r2SCAN-D4//ωB97X-D3(BJ) predicts that the GeHBr + H⁺ + 2e⁻ channel in the electron ionization of gas-phase GeH₂Br (remark: not checked against measurements) has a reaction threshold energy from thermochemistry at 0 K of 15.65 eV.

B2GP-PLYP-D3(BJ)//ωB97X-D3(BJ) gives the gas-phase ion-pair formation e⁻ + Cu(acac)(CNMe) → Cu(acac)⁺ + CNMe⁻ (as loosely held pieces) + e⁻ (CNMe: methyl isocyanide, acac: acetylacetonato) (remark: not checked against measurements; the double hybrid and the other functionals disagree) a reaction threshold energy from thermochemistry at 0 K of 10.51 eV.

r2SCAN-D4//ωB97X-D3(BJ) predicts that the gas-phase dissociative ionization e⁻ + (SiCl3)2O → SiCl3OSiCl2 + Cl⁺ + 2 e⁻ (parent molecule: hexachlorodisiloxane) (remark: not checked against measurements) has a reaction threshold energy from thermochemistry at 0 K of 17.71 eV.

PBE0-D3(BJ)//ωB97X-D3(BJ) gives the EI fragmentation GeCl(OH)₂ + e⁻ → [OH]⁺ + GeCl(OH) + 2e⁻ (gas phase) (remark: not checked against measurements) a reaction threshold energy from thermochemistry at 0 K of 15.05 eV.